Ga3AlP2Sb2 (Cmm2), neutral Ga vacancy (site 1 of 2), 32-atom cell, from the pure elements | DFT-LDA (remark: doubtful: it includes the strain energy of another functional's geometry) | energy of formation: 2.7 eV